DFT results

- α-quartz SiO2 in P3221, Mg on Si's site, charge -1, spin 1/2, about C1 symmetry, nucleus: O with 1 Si at 1.57 Å and 1 Mg at 1.88 Å, 2.76 Å from the atom with the most spin: r2SCAN on HSE06 geometries (remark: HSE06, which gave the structure, may spread the hole too far; in a test radical the isotropic part was over 25% off the all-electron value) isotropic ¹⁷O hyperfine constant A<sub>iso</sub> -30.7 MHz, axial component of the ¹⁷O hyperfine tensor, (A∥ − A<sub>iso</sub>)/2 -33.6 MHz